1. SiCl4 adsorbed on Si(100)-(2×1), with one Cl on each dimer atom, coverage 0.85 per nm², intact: RPA+rSE@PBEsol//r2SCAN+rVV10 (remark: not checked against measurements) adsorption energy (negative if bound) -0.28 eV
2. MoF6 adsorbed on amorphous SiO2 with 2.1 OSiMe3 and 2.1 OH per nm², coverage 0.69 per nm², intact: ωB97M-V//r2SCAN+rVV10 (remark: not checked against measurements; distant slab atoms move, so it may depend on the cell's size; one small patch, and a learned potential made the glass; the surface is metastable, as it has a lower form; at best metastable, as a reacted form is lower in r2SCAN+rVV10) adsorption energy (negative if bound) -0.62 eV
3. SiMe4 adsorbed on Ru(0001), with a quarter layer of O in hcp hollows (2×2), coverage 0.99 per nm², intact: vdW-DF2 (remark: not checked against measurements) adsorption energy (negative if bound) -0.50 eV
4. MoOF(ads) on Mo(321): rev-vdW-DF2 (remark: this method missed its lab check) adsorption energy (negative if bound) -6.45 eV, formation energy (against Mo(s), HF(g), H2O(g) and H2(g)) -2.91 eV